DFT results

silicon nitride (Si3N4), PKA on the N sublattice, β-Si3N4 lattice, threefold-axis site, 3 Si nearest neighbours, 182-atom supercell, 0 K, recoil roughly along a bond, 3° off it, toward that neighbour, 3° from the closest bond direction, 87° from the c axis, line passing 0.1 Å from the Si atom 1.7 Å ahead, one trajectory after a 51.4 eV kick / r2SCAN molecular dynamics / distance of the struck atom from its site (at 293.02 fs): 2.55 Å / distance of the struck atom from its site (at 439.25 fs): 1.20 Å